Calculations on N at an O vacancy near the interface of amorphous Al<sub>2</sub>O<sub>3</sub> with ZnO(11-20) (0.5 Å into the a-Al<sub>2</sub>O<sub>3</sub> from interface 1) with TASK (remark: one site in one model; the glass itself may hold the carrier; includes a wider rearrangement of the stack; the same calculation in HSE06 missed its lab check) yield a (+3/+2) charge transition level above the VBM of ZnO of 0.09 eV, a (+2/+1) charge transition level above the VBM of ZnO of 0.15 eV and a (+1/0) charge transition level above the VBM of ZnO of 0.83 eV.